Simulation summary

## [V(NO₃)(H₂O)₅]2+ (solvent: water), capped trigonal prismatic, triplet, ligand bound by 2 O; ligand, in any protonation state: nitrate
B3LYP-D4/C-PCM with 12 explicit outer waters results
average distance from vanadium to the oxygen donor atoms of the ligand: 2.180 Å
⟨r(V–OH2)⟩: 2.075 Å
total number of HBs donated to the outer solvating waters: 10
number of HOH···solute hydrogen bonds from the outer waters: 3